{"formula": "triclinic KMgH9C2O10", "sg": "P-1, triclinic", "case": "neutral native hydrogen interstitial (H_i), periodic cell with 46 atoms", "xc": "PBEsol+D3", "net spin moment of the cell [μB]": 1, "largest spin moment on one atom [μB]": 0.652}
{"formula": "MgPbF6", "sg": "R-3", "case": "Bi substituting for Pb, 1 in 4", "xc": "PBEsol", "net spin moment of the cell [μB]": 1, "largest spin moment on one atom [μB]": 0.179}